Calculated properties

r2SCAN+rVV10 predicts that a single Co adatom on the Cu_0.75Si_0.25 top layer of Cu(100) (remark: this method missed its lab check on metal adatoms; the added element's arrangement is assumed; one such structure, met by chance) has a ΔE_ads relative to the free atom, after incorporation into or rearrangement of the surface of -3.723 eV.